DFT results

Calculations on ScMg5 [Cmmm, orthorhombic] with DFT-r2SCAN yield a worst-axis resistivity scaling figure of merit ρ_0 × λ of 15.4 ×10⁻¹⁶ Ω m².
With DFT-r2SCAN, we obtain for LiAcTeO5 [C2/c, monoclinic] an electron effective mass at 14° from the a axis of 0.47 m₀, a conduction-band effective mass along b of 0.62 m₀ and an effective electron mass at 14° to the ab-plane normal of 0.72 m₀.
Calculations on CsRb2Ba2Br7 [Imm2] with r²SCAN+rVV10 yield a V/N of 45.6 Å^3/atom.
Calculations on Sc8CTe4Se3 [R-3m, rhombohedral] with DFT-r2SCAN yield a ΔH_f of -1.45 eV/atom.
Calculations on Pd5Pt4Ga4 [I4/m] with DFT-r2SCAN (remark: metallic, and in good metals electrons carry most of the heat) yield a Pugh's ratio B/G of 3.87, a speed of longitudinal sound waves of 4.14 km s⁻¹, a speed of sound (transverse waves) of 1.81 km s⁻¹, an average speed of sound of 2.05 km s⁻¹, a Θ_D of 248 K and a minimum phonon thermal conductivity of 0.72 W m-1 K-1.
Calculations on LaMg5Ni2 [Immm, orthorhombic] with DFT-r2SCAN yield a mean atoms-in-molecules (AIM) charge on La of 1.32 e, a mean atoms-in-molecules (AIM) charge on Mg of 1.14 e and a mean atoms-in-molecules (AIM) charge on Ni of -3.50 e.
Calculations on VRuIr6 [P4/mmm] with DFT-r2SCAN yield a density of states at the Fermi level of 0.81 per eV per atom.
Calculations on NiIrTeO6 [P-31c] with DFT-r2SCAN yield a mean atomic spin moment of nickel including its induced spin density of 1.94 Bohr magnetons and a mean atomic spin moment of iridium including its induced spin density of 0.97 Bohr magnetons.
Calculations on C12H9BrN2O2S [P-1] with r²SCAN+rVV10 yield a V/N of 10.7 Å^3/atom.
With DFT-r2SCAN, we obtain for TaMo2Cr [P4mm, tetragonal] a Ta-5d N(E_F) per eV per Ta atom of 0.24, a Mo-4d N(E_F) per eV per Mo atom of 0.31 and a Cr-3d N(E_F) per eV per Cr atom of 0.61.
Calculations on BaSrAuZn [F-43m, cubic] with DFT-r2SCAN yield an optical reflectivity R at 450 nm of 44 %, an optical reflectivity R at 550 nm of 57 %, an optical reflectivity R at 633 nm of 57 % and an optical reflectivity R at 650 nm of 57 %.
Calculations on Y2Ag [Pnma, orthorhombic] with DFT-r2SCAN yield an unscreened Drude ħω_p of 2.01 eV, a smallest eigenvalue of the unscreened plasma frequency tensor of 1.84 eV, an energy of the lowest plasmon mode of 11.49 eV, a −ε_1/ε_2 at 633 nm of 0.17, a solar absorptance at zero transmittance of 46 % and a fraction of daylight transmitted by a 10-nm-thick film of 34 %.
Calculations on V12GaSi3 [Pmmm] with DFT-r2SCAN yield a worst-axis resistivity scaling figure of merit ρ_0 × λ of 13.4 ×10⁻¹⁶ Ω m² and a degree of transport spin polarisation of -16 %.
With DFT-r2SCAN, we obtain for Ti2VAuC [P4/mmm, tetragonal] a Re(ε) at 633 nm of 8.8 and a dielectric loss factor ε″ at 633 nm wavelength of 23.
Calculations on Pd2VTe3 [P21/m] with r²SCAN+rVV10 yield a per-atom electron population of the occupied Te(5p) states of 4.2 and a centroid of the occupied Te 5p PDOS (E_F = 0) of -3.23 eV.
With DFT-r2SCAN, we obtain for MgCoZn2 [I4/mmm, tetragonal] a total magnetic moment per atom of 0.28 μ_B/atom.